formula & symmetry & case & theory & remark & result \\
\hline
Sc8C3NS3 & R-3m & Hf substituting for Sc (6-fold site), 1 in 16 & r2SCAN & - & electronic DOS in a window of about ±0.4 eV centered on the Fermi energy 0.314 states/eV per atom \\
Sn2O3 & C2/m & neutral O vacancy (site 1 of 3), 30-atom cell, O-rich & MACE-MPA-0+D3(BJ) (machine-learned potential) & doubtful & defect formation enthalpy ΔHf 3.5 eV \\
tetragonal Co₂CrTi & P4/mmm, #123 & neutral vacancy on the Cr sublattice, 32-atom cell & r2SCAN & doubtful & mean outward NN displacement Δr around the defect 0.039 Å; greatest distance moved by any host atom 0.083 Å \\
tetragonal AgGa₆Sr & P4/mmm, #123 & - & r2SCAN+SOC & - & calculated band gap Eg 0.0 eV \\
hexagonal Co₃Cu₂Ni & P6̄m2, #187 & - & PET-OMat-S (machine-learned potential) & without LO-TO splitting & highest Γ-point phonon frequency 280 cm^-1 \\
orthorhombic BaGePd₃ & Imma, #74 & Ga substituting for Ge, 1 in 6 & rev-vdW-DF2 & doubtful: it includes the strain energy of another functional's geometry & ΔE_sub -0.2 eV \\
hexagonal B₃Os₂ & P6₃/mmc, #194 & - & PBEsol & - & cell volume per atom 9 A^3/atom \\
pyrochlore lead pyrotantalate & - & - & PBEsol & - & cell volume per atom 14 A^3/atom \\
trigonal C₁₅Nb₁₄ScTa₁₅ & P31m, #157 & - & r2SCAN+SOC & - & electronic DOS in a window of about ±0.4 eV centered on the Fermi energy 0.340 states/eV per atom \\
Ru4PdSi5 & P4/mmm & - & LDA & - & electronic DOS in a window of about ±0.2 eV centered on the Fermi energy 0.214 states/eV per atom \\
Fe4CoPd2Ni & P4/mmm & neutral Fe vacancy, 32-atom cell, from the pure elements & r2SCAN+rVV10 & doubtful: it includes the strain energy of another functional's geometry & defect formation enthalpy ΔHf 1.6 eV \\
Sr4In2N & I41/amd & Ca substituting for Sr (13-fold site), 1 in 16 & HSE06 & - & electronic DOS in a window of about ±0.4 eV centered on the Fermi energy 0.338 states/eV per atom \\
tetragonal Sr₃SiO₅ (tristrontium silicate) & P4/ncc, #130 & Ir substituting for Sr (6-fold site), 1 in 12 & MS-PBEl & doubtful: it includes the strain energy of another functional's geometry & ΔE_sub 8.2 eV \\
cubic InPd₃ & Pm3̄m, #221 & Li substituting for In, 1 in 8 & r2SCAN & - & ΔE_sub 1.0 eV \\
tetragonal MoW₅(110) surface & P4/mmm, #123 & 8.9 Å film & PBEsol & - & surface energy γ 3.5 J/m2 \\
tetragonal AgCdCuSiTe₄ & I4̄, #82 & Ga substituting for Cd, 1 in 5 & optB88-vdW & doubtful & net spin magnetization integrated over the cell 0.215 Bohr magnetons; largest atomic spin magnetic moment 0.037 Bohr magnetons \\